| Compound | Space group | System | Theory | Remark | Result |
|---|---|---|---|---|---|
| (0 0 1) tetragonal Ag₃Ca₅ surface | I4/mcm | - | BEEF-vdW, on RPBE's structures | - | ΔE_ads of O* (DFT, BEEF-vdW) -2.90 eV |
| (1 1 1) cubic Al₃Co₂₀B₆ surface | Fm3̄m | - | BEEF-vdW, on RPBE's structures | - | ΔE_ads of O* (DFT, BEEF-vdW) -0.95 eV |
| Fe5SiB2 | I4/mcm | (001) surface | BEEF-vdW, on RPBE's structures | - | ΔE_ads of O* (DFT, BEEF-vdW) -0.29 eV |
| (2 0 1) orthorhombic Zr₃YN₄ surface | Cmmm | slab: large | BEEF-vdW, on RPBE's structures | - | ΔE_ads of O* (DFT, BEEF-vdW) -1.27 eV |
| (2 2 1) monoclinic Ti₈C₃N₂ surface | C2/m | - | BEEF-vdW, on RPBE's structures | - | ΔE_ads of O* (DFT, BEEF-vdW) -3.72 eV |
| (1 1 0) cubic Al₂Ta₃C surface | P4₁32 | - | BEEF-vdW, on RPBE's structures | - | ΔE_ads of O* (DFT, BEEF-vdW) -2.54 eV |
| TaPd2 | Immm | (110) surface, slab: large | BEEF-vdW, on RPBE's structures | - | ΔE_ads of O* (DFT, BEEF-vdW) -1.43 eV |
| (0 0 1) tetragonal VZrN surface | P4/nmm | slab: large | BEEF-vdW, on RPBE's structures | - | ΔE_ads of O* (DFT, BEEF-vdW) -0.09 eV |
| Ni5O4(AsO4)2 | C2/m | (010) surface | BEEF-vdW, on RPBE's structures | relaxed again to a volume 10% larger than its try's | ΔE_ads of O* (DFT, BEEF-vdW) 2.21 eV |
| (101̄4) rhombohedral TiScN₂ surface | R3̄m | - | BEEF-vdW, on RPBE's structures | - | ΔE_ads of O* (DFT, BEEF-vdW) -0.10 eV |
| (0 0 1) tetragonal Sc₄Si₂N surface | I4/mmm | - | BEEF-vdW, on RPBE's structures | - | ΔE_ads of O* (DFT, BEEF-vdW) -1.34 eV |
| Zr4BN3 | Pm-3m | (100) surface | BEEF-vdW, on RPBE's structures | - | ΔE_ads of O* (DFT, BEEF-vdW) -1.56 eV |
| (101̄0) hexagonal Ag₂K surface | P6₃/mmc | - | BEEF-vdW, on RPBE's structures | relaxed again to a volume 13% larger than its try's | ΔE_ads of O* (DFT, BEEF-vdW) 0.33 eV; BEEF-vdW adsorption energy of OOH 2.38 eV; BEEF-vdW adsorption energy of O relative to that of OOH -2.05 eV |
| (011̄5) rhombohedral ZrHf₂N₂ surface | R3̄m | - | BEEF-vdW, on RPBE's structures | - | ΔE_ads of O* (DFT, BEEF-vdW) -3.64 eV |
| (112̄0) hexagonal NiHf₆Sb₂ surface | P6̄2m | - | BEEF-vdW, on RPBE's structures | - | ΔE_ads of O* (DFT, BEEF-vdW) -3.55 eV |
| Sc10Ga3Sb3 | P-62m | (0001) surface | BEEF-vdW, on RPBE's structures | - | ΔE_ads of O* (DFT, BEEF-vdW) -3.54 eV |